Simulation summary

DFT (PBEsol) predicts that Sn2Au2Ba(100) surface in P4/nmm (7.1 Å thick) (remark: doubtful) has a density of states within about 0.2 eV of the Fermi level of 0.727 states/eV per atom.